CCSD(T)//ωB97X-D3(BJ) predicts that the gas-phase dissociative electron attachment e⁻ + SbH2(NHtBu) → SbH2 + NHtBu⁻ (remark: not checked against measurements) has a thermodynamic threshold energy at 0 K of 1.55 eV.
transition-state theory on r²SCAN+rVV10 gives one adsorbed F atom on the bare (110) surface of InAs (remark: this method missed its lab check on barriers; the prefactor is assumed, and may be tenfold off) a rate constant k<sub>hop</sub>(25 °C) per path, easiest direction of 2.9e+07 s⁻¹, a rate constant k<sub>hop</sub>(100 °C) per path, easiest direction of 4.3e+08 s⁻¹, a rate constant k<sub>hop</sub>(250 °C) per path, easiest direction of 1e+10 s⁻¹ and a rate constant k<sub>hop</sub>(400 °C) per path, easiest direction of 6.1e+10 s⁻¹.
rev-vdW-DF2 predicts that the band of the torsion of OH bonded to Si (one mode per cell) at the reacting site before the step O-HfBr3* + H → O-HfBr2* + HBr (earlier: HfBr4 binds at O-H and loses Br as HBr) on Q³ α-cristobalite SiO<sub>2</sub>(101) surface (4.9 SiOH nm⁻²) (simulation cell of 1.6 nm²) (remark: not checked against measurements) has an IR intensity per cell with the field normal to the surface of 0.7 km/mol.
optB86b-vdW predicts that bilayer α-In<sub>2</sub>Se<sub>3</sub>-type Ga<sub>2</sub>Te<sub>3</sub> with both fourfold sides at the interface, sliding from AcBbA BcCaB to AcBbA CaAbC stacking (stacking written from the bottom layer up, anion sites capitalized) (remark: not checked against measurements; rough, as the gap is nearly or fully closed; a layer's own planes slip at some shifts, so it may keep its form only by symmetry; sensitive to the choice of valence shells) has a binding energy between the layers of 19.05 meV Å⁻².
LC-ωPBE-D3(BJ)/SMD//B3LYP-D4 predicts that the aqueous cleavage of the Ge-O bond of Ge(OH)3-OSiH3 (a cluster model of SiGe's oxide) by H3PO4 (4 further explicit waters, etchant at 1 mol/L, an alternative to the lowest path found, associative path) (remark: this method missed its lab check) has a Gibbs free energy barrier at 25 °C (largest rise from the reactants or any preceding minimum) of 60.7 kJ mol⁻¹.
HSE06 ΔSCF predicts that an O atom (bonded to 3 Hf at 2.00 to 2.10 Å; 2.3 Å from the defect's centre; 3.2 Å into the amorphous HfO2 from the interface) at an O vacancy (charge +2; 5.5 Å into the amorphous HfO2 from the interface) in a stack of amorphous HfO2 on amorphous In3GaZn2O8 (remark: atoms' shifts narrowly missed their lab check; one small model of the interface; includes a wider rearrangement of the stack; atoms move off their sites; not converged with the cell's size) has an O 1s core-level shift with respect to the mean binding energy in the interior of a-HfO<sub>2</sub> without the defect of 0.30 eV.
ωB97M-V without VV10//ωB97X-D3(BJ) gives gaseous Co(CO)(NO)(py) (name: carbonyl(nitrosyl)(pyridine)cobalt) (remark: not checked against measurements; spin-contaminated) an average static electronic dipole polarizability of 18.8 Å^3.
ωB97X-D3(BJ) gives the transition state of the gas-phase protolysis WH2Cp2 + CH3SH → WH2(CH3S)Cp + CpH (via the spin-singlet route) a distance between the H and C atoms of the bond being made of 1.43 Å and a MBO of the forming H–C bond of 0.42.
RPBE on rescaled r²SCAN geometries gives a freestanding [010]-oriented nanowire, 1.02 nm in diameter, of orthorhombic TiSi (Pnma, orthorhombic) (20 atoms/cell, cell formula Ti<sub>10</sub>Si<sub>10</sub>, 300 K, I ∥ wire axis) (remark: not checked against measurements) a conductance in the ballistic limit (Fermi energy shifted by -0.2 eV) of 4.44 G₀, a conductance in the ballistic limit (Fermi energy shifted by -0.1 eV) of 3.82 G₀, a conductance in the ballistic limit (Fermi energy shifted by +0.1 eV) of 3.36 G₀ and a conductance in the ballistic limit (Fermi energy shifted by +0.2 eV) of 3.83 G₀.
r2SCAN gives an O atom (bonded to 1 In and 2 Ga; 2.55 Å from the defect) at an O vacancy with one H 3.3 Å away (charge -1; as H on metal; the missing O was bonded to 2 Ga and 1 Zn; the metals nearest to the vacant site are In at 1.5 Å, Ga at 1.8 Å, Zn at 2.1 Å, In at 3.2 Å and Ga at 3.3 Å) in In-Ga-Zn oxide (amorphous, 1:2:1 metal atomic ratio) (remark: not checked against measurements; a learned potential made the glass; metals trap two of the electrons, and in HSE06 such forms are almost never as stable as charge +1; without the cell's charged background, about 0.2 eV higher per unit of positive charge; with the core hole its sign may differ) an O 1s binding energy shift in the initial-state approximation, relative to the O mean in the pristine film of -0.51 eV and an O 1s binding energy shift without final-state effects, relative to the same atom in the absence of the defect of -0.03 eV.
rev-vdW-DF2 gives the reaction MoOF4* → MoOF3* + F* on Mo(110) precovered with 10.7 O per nm² (1.12 nm² cell) (remark: the layer has a lower arrangement that the search missed; the layer rearranges into a higher form than its reference, and a lower one may exist) a Mo-F bond length in the transition state (breaking bond) of 2.77 Å, an imaginary frequency of the transition state (magnitude, rigid slab) of 171 cm^-1, a net Bader charge of the adsorbate at the transition state of -1.22 e and a ΔZPE‡ (forward) of -0.03 eV.
r²SCAN+rVV10 gives Cd-doped wurtzite ZnO with Cd on 25% of cation sites (biaxially strained (-3%) (0001) film, single Zn<sub>36</sub>Cd<sub>12</sub>O<sub>48</sub> SQS, coherent polarization reversal through the layered hexagonal phase) (remark: not checked against measurements) a barrier height for polarization switching of 351.0 meV per formula unit, an E<sub>reversed</sub> − E<sub>initial</sub> (dopants fixed in place) of 1.0 meV per formula unit and a spontaneous polarisation along c, taken as half the switched charge of 93.2 μC cm⁻².
DD-RSH-CAM gives the Sc<sub>In</sub> defect in monoclinic ordered In<sub>0.125</sub>Al<sub>0.875</sub>N (Cm, monoclinic) (ordered alloy) a ZPL position for electron capture by a center of charge +1 of 4.95 eV, a Franck–Condon shift for electron capture at charge +1 of 0.79 eV, an average phonon energy for electron capture in charge state +1 of 74 meV, a S (Huang–Rhys, lower bound) for e⁻ capture at q = +1 of 10.6, a classical electron capture barrier ΔE<sub>b</sub> (initial charge +1) of 5.51 eV and an emission maximum assuming radiative electron capture by a center of charge +1 of 4.16 eV.
optB88-vdW//rev-vdW-DF2 gives the reaction Al(CH3)* → Al* + CH3* on Al/Rh-terminated RhAl(110) precovered with 15.8 Al per nm² (1.01 nm² cell) (remark: the same calculation in rev-vdW-DF2 missed its lab check on clean surfaces' barriers; the surface itself rearranges) a reaction barrier measured from the adsorbed reactant of 0.90 eV and a reverse reaction barrier with respect to separately adsorbed products of 0.67 eV.
DD-r²SCAN predicts that the Ca<sub>Hf</sub>-Ti<sub>Hf</sub> associate in monoclinic HfO<sub>2</sub> (lowest-energy structure taken separately for each charge) (remark: not checked against measurements) has a lowest diagonal component of the elastic dipole tensor in its principal axes, for charge state -2 and a Fermi level at the valence band edge (positive if it swells the crystal) of -0.5 eV, an elastic dipole tensor, middle principal component, q = -2, E<sub>F</sub> at VBM, positive if the defect expands the lattice of 6.2 eV and a largest eigenvalue of the defect force-dipole tensor at charge -2, with the Fermi level at the valence band edge (positive when the defect expands the lattice) of 14.7 eV.
r²SCAN+rVV10 gives the reaction Ge2H6(g) → GeH3* + GeH3* (dissociative adsorption; GeH3 goes to the Ge atom and GeH3 to the P atom) at the two atoms of one dimer (bare Ge and bare P) on H-terminated Ge(001)-(2×1) except at the reaction site (surface supercell of 2.56 nm²) a Ge–Ge distance for the bond formed in the reaction, in the product of 2.42 Å and a new Ge-P bond length in the product of 2.31 Å.